{"compound": "Au3SnSb2(100) surface", "space_group": "I4/mmm, No. 139", "system": "4.0 Å thick film", "method": "DFT-PBEsol", "surface energy [J/m2]": 0.61}
{"compound": "CoPd2(110) surface", "space_group": "Immm, No. 71", "system": "10.9 Å thick film", "method": "SevenNet-0 (machine-learned potential)", "surface energy [J/m2]": 1.35}
{"compound": "Hf3Zn2In(101) surface", "space_group": "P4/mmm, No. 123", "system": "11.7 Å thick film", "method": "HSEsol", "remark": "doubtful: it includes the strain energy of another functional's geometry", "surface energy [J/m2]": 1.97}
{"compound": "WMoPd4(101) surface", "space_group": "P4/mmm, No. 123", "system": "10.6 Å thick film", "method": "PET-OMat-S (machine-learned potential)", "surface energy [J/m2]": 2.00}
{"compound": "Ga3Al2PSb4(11-20) surface", "space_group": "R3m, No. 160", "system": "4.2 Å thick film", "method": "DFT-PBEsol", "surface energy [J/m2]": 0.47}
{"compound": "InMnF3(100) surface", "space_group": "Ama2, No. 40", "system": "4.1 Å thick film", "method": "HSEsol", "remark": "not the ground state; doubtful: it includes the strain energy of another functional's geometry", "surface energy [J/m2]": 0.19}
{"compound": "CoAg2Cu3(11-20) surface", "space_group": "P-3m1, No. 164", "system": "8.0 Å thick film", "method": "EAM (force field)", "surface energy [J/m2]": 1.35}
{"compound": "Ca2BiF(001) surface", "space_group": "P4/nmm, No. 129", "system": "8.8 Å thick film", "method": "SCAN+rVV10", "remark": "doubtful: it includes the strain energy of another functional's geometry", "surface energy [J/m2]": 0.57}
{"compound": "RuSeTe", "space_group": "P213", "system": "(001) surface, 9.2 Å film", "method": "DFT-PBEsol", "surface energy [J/m2]": 1.10}
{"compound": "Ti3Ga(111) surface", "space_group": "Pm-3m, No. 221", "system": "6.9 Å thick film", "method": "DFT-HSE06", "remark": "doubtful: it includes the strain energy of another functional's geometry", "surface energy [J/m2]": 2.12}
{"compound": "YHfNi2Al4(010) surface", "space_group": "Amm2, No. 38", "system": "6.1 Å thick film", "method": "AM05", "remark": "doubtful: it includes the strain energy of another functional's geometry", "surface energy [J/m2]": 2.08}
{"compound": "SrAu2SiSe4(010) surface", "space_group": "I222, No. 23", "system": "7.7 Å thick film", "method": "PET-OMat-S (machine-learned potential)", "surface energy [J/m2]": 0.27}
{"compound": "InGa2Sb3(110) surface", "space_group": "Cmc2_1, No. 36", "system": "13.0 Å thick film", "method": "DFT-r2SCAN", "surface energy [J/m2]": 0.43}
{"compound": "Ti2W2CN(100) surface", "space_group": "I-4m2, No. 119", "system": "6.3 Å thick film", "method": "DFT-HSE06", "remark": "doubtful: it includes the strain energy of another functional's geometry", "surface energy [J/m2]": 2.28}
{"compound": "Ag5Al(010) surface", "space_group": "Cmmm, No. 65", "system": "6.0 Å thick film", "method": "DFT-HSE06", "remark": "doubtful: it includes the strain energy of another functional's geometry", "surface energy [J/m2]": 0.93}
{"compound": "MnPdGa2", "space_group": "P4/mmm", "system": "(110) surface, 3.9 Å film", "method": "DFT (LDA)", "remark": "doubtful: it includes the strain energy of another functional's geometry", "surface energy [J/m2]": 1.71}